DFT results

| formula | space group | case | theory | remark | result |
|---|---|---|---|---|---|
| SnSrS₃ | Cmcm | As incorporated on the S sublattice (5-fold site), 1-in-18 replacement | r²SCAN+rVV10 | - | net spin magnetization integrated over the cell 1 μ_B; maximum atom-resolved spin moment 0.492 μ_B |
| LiMgFeO3 | C2 | neutral Fe vacancy, 36-atom cell | mBEEF | - | net spin magnetization integrated over the cell 2 μ_B; maximum atom-resolved spin moment 4.024 μ_B |
| Zn₄Mg₃S₇ | Cm | neutral Mg vacancy (site 1 of 3), simulation box of 42 atoms | LDA | doubtful: the moment doesn't fit the electron count, so bands are partly filled on this k-mesh | net spin magnetization integrated over the cell 1.825 μ_B; maximum atom-resolved spin moment 0.379 μ_B |
| Pt₂SnVSe₈ | P2/m | Pb incorporated on the Sn sublattice, 1-in-4 replacement | HSE06 | doubtful: the cells may differ in a second way, such as a distortion that only some of them made, so their differences needn't come from the stated change | net spin magnetization integrated over the cell 4.152 μ_B; maximum atom-resolved spin moment 1.438 μ_B |
| MoHfO₄ | I4₁/amd | Bi incorporated on the Mo sublattice, 1-in-4 replacement | r2SCAN | - | net spin magnetization integrated over the cell 5 μ_B; maximum atom-resolved spin moment 1.268 μ_B |
| Ba2LaRuO6 | R-3 | Br substituting for O, 1 in 18 | r²SCAN+D3(BJ) | not the ground state | net spin magnetization integrated over the cell 8 μ_B; maximum atom-resolved spin moment 1.739 μ_B |
| Al₂InNP₂ | Imm2 | neutral P vacancy, simulation box of 30 atoms | r2SCAN | - | net spin magnetization integrated over the cell 1 μ_B; maximum atom-resolved spin moment 0.107 μ_B |
| HgRb₆S₄ | P6₃mc | Tl incorporated on the Hg sublattice, 1-in-4 replacement | LDA | doubtful: the moment doesn't fit the electron count, so bands are partly filled on this k-mesh | net spin magnetization integrated over the cell 0.755 μ_B; maximum atom-resolved spin moment 0.123 μ_B |
| TeO₃ | R-3c | Mn incorporated on the Te sublattice, 6.25% Mn doping | r²SCAN+rVV10 | - | net spin magnetization integrated over the cell 1 μ_B; maximum atom-resolved spin moment 1.945 μ_B |
| Fe2AlGe | Fm-3m | Co substituting for Fe, 1 in 16 | PBEsol | doubtful | net spin magnetization integrated over the cell 0.000 μ_B |
| zinc-blende GaP | F-43m | Zr substituting for Ga, 1 in 16 | r2SCAN | - | net spin magnetization integrated over the cell 1 μ_B; maximum atom-resolved spin moment 0.419 μ_B |
| Ru₃Ca₂O₈ | P1 | F incorporated on the O sublattice (site 7 of 8), 1-in-16 replacement | r²SCAN+rVV10 | - | net spin magnetization integrated over the cell 7 μ_B; maximum atom-resolved spin moment 1.307 μ_B |
| tetragonal TiSrO₃ | - | La incorporated on the Sr sublattice, 1-in-8 replacement | LDA+U | doubtful | net spin magnetization integrated over the cell 0.434 μ_B; maximum atom-resolved spin moment 0.056 μ_B |
| eta-carbide-type Ni₂Ti₄O | - | Hf incorporated on the Ti sublattice (16-fold site), 1-in-16 replacement | HISS | - | net spin magnetization integrated over the cell 12.84 μ_B; maximum atom-resolved spin moment 0.633 μ_B |
| Pb2SeTe | P4/nmm | neutral Pb-on-Se antisite, 32-atom cell | TPSSh | doubtful | net spin magnetization integrated over the cell 2 μ_B; maximum atom-resolved spin moment 0.424 μ_B |
| Fe6Ga2N | P4/mmm | S substituting for N, 1 in 4 | HSE12s | - | net spin magnetization integrated over the cell 71.17 μ_B; maximum atom-resolved spin moment 3.364 μ_B |
| VZn₂AcN₄ | I-42m | neutral Zn on the N site, simulation box of 32 atoms | r2SCAN | - | net spin magnetization integrated over the cell 1 μ_B; maximum atom-resolved spin moment 0.554 μ_B |
| Mn₂CrSbO₆ | P2₁/c | neutral Sb vacancy, simulation box of 40 atoms | WC | not the ground state | net spin magnetization integrated over the cell 47 μ_B; maximum atom-resolved spin moment 4.520 μ_B |
| CaCs₂Cl₂I₂ | I4/mmm | Se incorporated on the I sublattice, 1-in-10 replacement | PBEsol+D3(BJ) | - | net spin magnetization integrated over the cell 1 μ_B; maximum atom-resolved spin moment 0.836 μ_B |
| PuCl₃ | P6₃/m | neutral Pu vacancy, simulation box of 24 atoms | mTASK | - | net spin magnetization integrated over the cell 22 μ_B; maximum atom-resolved spin moment 4.685 μ_B |
| PtK₂C₆N₆ | P-31m | As incorporated on the C sublattice, 1-in-18 replacement | PBEsol | - | net spin magnetization integrated over the cell 1 μ_B; maximum atom-resolved spin moment 0.413 μ_B |
| SrBa₂SeO₆ | Fm-3m | P incorporated on the O sublattice, 1-in-24 replacement | DD-r²SCANH | - | net spin magnetization integrated over the cell 1 μ_B |
| MnHgO₃ | R-3 | neutral Hg on the Mn site, simulation box of 40 atoms | LDA+U | - | net spin magnetization integrated over the cell 1.025 μ_B; maximum atom-resolved spin moment 2.817 μ_B |
| CoAsO4 | Pnc2 | Sn substituting for As, 1 in 4 | r2SCAN | - | net spin magnetization integrated over the cell 1 μ_B; maximum atom-resolved spin moment 0.593 μ_B |